First-principles data

ZnHg5Te6 in P1; HSE06@PBE; computed band gap 0.8 eV
Cu3Se2(100) surface in #113, slab thickness = 12.5 Å; GGA-PBE; density of states within about 0.2 eV of the Fermi level 0.688 states/eV per atom
HfZr2WO8 in P-4m2; GGA-PBEsol; density 8.765 g/cm³; mean distance to the nearest neighbour 2.084 Å; lattice constant a 3.562 Å; mean distance from Hf to its 8 nearest neighbours 2.195 Å; mean distance from Zr to its 8 nearest neighbours 2.203 Å
Mg2Hf2ZrTiO10 in #8; r²SCAN (remark: doubtful: it includes the strain energy of another functional's geometry); formation energy -3.5 eV per atom
MnFeCo2(010) surface in #71, slab thickness = 6.1 Å; GGA-PBE; surface energy 2.2 J/m²
hcp Hf(10-10) surface in #194, slab thickness = 8.2 Å; PET-OMat-S (machine-learned potential); surface energy 1.9 J/m²
FePt(11-20) surface in #166, slab thickness = 5.4 Å; PET-OMat-S (machine-learned potential); surface energy 2.0 J/m²
Na2Li2Ba3SrH12 in P-4m2, neutral Ba-on-Na antisite, 40-atom cell; GGA-PBE (remark: doubtful: the moment doesn't fit the electron count, so bands are partly filled on this k-mesh); net spin moment of the cell 0.821 μB; largest spin moment on one atom 0.115 μB
HfO2, film with its surfaces parallel to the (100) planes, thickness of about 10 Å, with substitution of the outermost O by S; GGA-PBEsol; electron affinity 4.6 eV
TiAl4 in #12; r2SCAN+rVV10; computed band gap 0.0 eV
Al3In3Ga2N8 in #8; PET-OMAD-S (machine-learned potential); volume 13 Å³ per atom
WS2 in #194, 2D form, layer count 3; PBE+D3(BJ); computed smallest direct gap 1.861 eV; vs experiment: bulk WS2 (P63/mmc): smallest direct gap = 1.98 eV (300 K, A exciton transition energy, exciton binding not added)
MoSeTe in #156, neutral Va_Se defect (site 1 of 4), 36 atoms per supercell; LDA; computed gap between filled and empty levels 0.000 eV
Fe2CoNi in P4/mmm, (110) surface, 4.0 Å film; LDA (remark: doubtful: the cells may differ in a second way, such as a distortion that only some of them made, so their differences needn't come from the stated change); mean distance to the nearest neighbour 2.318 Å; distance between the film's outermost nuclei 2.172 Å; shortest distance between two atoms 2.307 Å
Pd(111) surface in #225, slab thickness = 17.9 Å; LDA (VWN) (remark: doubtful: it includes the strain energy of another functional's geometry); surface energy 2.0 J/m²; vs experiment: Pd (fcc, Fm-3m): mean surface energy = 2.1 J/m²
YPdGe(110) surface in #216, slab thickness = 9.1 Å; GGA-PBE; mean distance to the nearest neighbour 2.642 Å; distance between the film's outermost nuclei 6.792 Å; shortest distance between two atoms 2.565 Å
GaAl3PAs3 in R3m, (11-20) surface, 8.0 Å film; PBE+D3(BJ); ionization energy 5.2 eV
CdHgTe2 in #115, neutral Hg_i defect, 32 atoms per supercell; GGA-PBEsol; largest shift of a host atom 0.182 Å
InN(110) surface in #216, slab thickness = 7.1 Å; GGA-PBE; surface energy 1.3 J/m²
GeS, 2D form; GGA-PBEsol; ionization energy 5.1 eV
PbRe2O6 in #166, Bi_Re defect, substitution level 1/6; GGA-PBE; lattice constant a 10.66 Å; lattice constant c 11.41 Å; mean distance from the doped site to its 6 nearest neighbours 2.291 Å; change in volume per atom 3.527 %
TiNbSi4 in Amm2; GGA-PBE; density of states within about 0.4 eV of the Fermi level 0.405 states/eV per atom
WHfMo2Se8 in Pmm2; PBE+D3(BJ); formation energy -0.7 eV per atom
costibite CoSbS(100) surface, slab thickness = 9.0 Å; GGA-PBE; density of states within about 0.2 eV of the Fermi level 0.760 states/eV per atom